DFT results

DFT-PBEsol gives Te2TlY (#160) an elastic modulus C33 of 65.44 GPa, an elastic modulus C44 of 21.73 GPa, a Poisson's ratio from the Hill-averaged bulk and shear moduli of 0.277, a longitudinal wave speed cL in a polycrystal of 2.950 km/s, a speed of sound (shear waves, polycrystal) of 1.639 km/s and an elastic-constant Debye temperature TD of 169.0 K.
DFT-PBEsol gives Ag2Au3Sr (#191) an elastic modulus C33 of 175.2 GPa, an elastic modulus C44 of 30.32 GPa, a direction-averaged Drude plasma frequency of 5.710 eV, an in-plane Drude plasma frequency of 4.932 eV, an intraband plasma energy for polarisation parallel to the c axis of 7.012 eV and a (ρλ)_avg over directions of 13.82 10⁻¹⁶ Ω m².
vdW-DF3-opt2 predicts that Li5Pt (#189) has an elastic modulus C33 of 77.76 GPa, an elastic modulus C44 of 13.34 GPa, a Poisson's ratio from the Hill-averaged bulk and shear moduli of 0.321, a longitudinal wave speed cL in a polycrystal of 3.499 km/s, a speed of sound (shear waves, polycrystal) of 1.795 km/s and an elastic-constant Debye temperature TD of 242.6 K.
rVV10 predicts that S2Se4SnTi2 (#156) has an elastic modulus C33 of 39.67 GPa, an elastic modulus C44 of 9.53 GPa and a Poisson's ratio from the Hill-averaged bulk and shear moduli of 0.265.